First-principles data

We ran r2SCAN+U on K2Cu3Ge5O14 (space group P-1) and found that its total magnetic moment per atom is 0.00 Bohr magnetons per atom.
When LaSc₂Co₉ (space group R3̄m) is calculated with r2SCAN, the total magnetic moment per atom is 0.99 Bohr magnetons per atom.
We ran r2SCAN+rVV10 on Rb₂NiMnS₄ (space group Fddd) and found that its total magnetic moment per atom is 0.00 Bohr magnetons per atom.
When Cs₃MnI₅ (space group I4/mcm) is calculated with r2SCAN+U+rVV10, the total magnetic moment per atom is 0.56 Bohr magnetons per atom.